First-principles data

Sr4Ir6O19 (111) in I23, terminated by O over SrO3 and, on the other side, terminated by 3 O over 6 O by r2SCAN => averaged surface energy E_surf 1.24 J/m2, mean tensile surface stress averaged over in-plane directions 0.4 N/m
YRh4ZnIn2 (100) in P4/mmm, terminated by YRh2In over Rh2ZnIn and, on the other side, terminated by Rh2ZnIn over YRh2In by r2SCAN => averaged surface energy E_surf 1.51 J/m2, mean tensile surface stress averaged over in-plane directions 2.7 N/m
Pd4Ge (001) in Cmmm, terminated by Pd2Ge over 2 Pd and, on the other side, terminated by 2 Pd over Pd2Ge by r2SCAN => averaged surface energy E_surf 1.44 J/m2, mean tensile surface stress averaged over in-plane directions 1.8 N/m
TmNiC2 (011) in Amm2, terminated by half a layer of Tm over C and, on the other side, terminated by half a layer of Tm over Ni by r2SCAN => averaged surface energy E_surf 2.29 J/m2, mean tensile surface stress averaged over in-plane directions 0.1 N/m
Y4RhAl (111) in F-43m, terminated by 3 Y over Al and, on the other side, terminated by 3 Y over RhAl3 by r2SCAN => averaged surface energy E_surf 1.18 J/m2, mean tensile surface stress averaged over in-plane directions 1.3 N/m
cubic Laves phase LaMg2 (111), terminated by La over Mg and, on the other side, terminated by 3 Mg over La by r2SCAN => averaged surface energy E_surf 0.90 J/m2, mean tensile surface stress averaged over in-plane directions 0.7 N/m
Sr5Sn3 (112) in I4/mcm, terminated by 2 Sr over Sr and, on the other side, terminated by Sr over 2 Sr by r2SCAN => averaged surface energy E_surf 0.60 J/m2, mean tensile surface stress averaged over in-plane directions 0.6 N/m
Ca2TiNbO6 (010) in P2_1/m, terminated by Ca2O2 over 2 O and, on the other side, terminated by 2 O over TiNb by r2SCAN => averaged surface energy E_surf 1.32 J/m2, mean tensile surface stress averaged over in-plane directions 0.6 N/m
BaPtGa3 (001) in I4mm, terminated by half a layer of Ba over Ga and, on the other side, terminated by half a layer of Ba over Pt by r2SCAN => averaged surface energy E_surf 0.97 J/m2, mean tensile surface stress averaged over in-plane directions 0.7 N/m
YV2Al20 (100) in Fd-3m, terminated by 4 Al over Al and, on the other side, terminated by 2 Al over YAl4 by r2SCAN => averaged surface energy E_surf 1.19 J/m2, mean tensile surface stress averaged over in-plane directions 2.6 N/m
YbPdSn (11-21) in P-62m, terminated by 2 Pd over 2 Yb and, on the other side, terminated by PdSn over Yb by r2SCAN => averaged surface energy E_surf 0.94 J/m2, mean tensile surface stress averaged over in-plane directions 1.1 N/m
Hg (0001) in P6/mmm, terminated by Hg over 2 Hg and, on the other side, terminated by 2 Hg over Hg by r2SCAN => averaged surface energy E_surf 0.23 J/m2, mean tensile surface stress averaged over in-plane directions 0.1 N/m
Zn4O3S in I-42m, (110) surface, ending in Zn2OS over Zn and, on the other side, ending in Zn over 2 O by r2SCAN => averaged surface energy E_surf 0.82 J/m2, occupied surface-state level above the bulk VBM 0.11 eV, mean tensile surface stress averaged over in-plane directions -0.2 N/m
MnCo6Al5 (021) in Cmmm, terminated by Al over Co, Al, Co, Al, Co and Mn and, on the other side, terminated by Co over Al, Co, Al, Co and Mn by r2SCAN => averaged surface energy E_surf 2.71 J/m2, mean tensile surface stress averaged over in-plane directions 1.1 N/m
ordered ZnTe0.5Se0.5 (30-1) in Cm, terminated by Zn3Te2Se2 over Zn and, on the other side, terminated by Zn over Zn3Te2Se2 by r2SCAN+rVV10 => averaged surface energy E_surf 0.49 J/m2, mean tensile surface stress averaged over in-plane directions 0.4 N/m
Ta3VO8 in Cm, (001) surface, ending in 2 O over TaVO and, on the other side, ending in O over O and TaO by r2SCAN => averaged surface energy E_surf 0.95 J/m2, mean tensile surface stress averaged over in-plane directions 4.0 N/m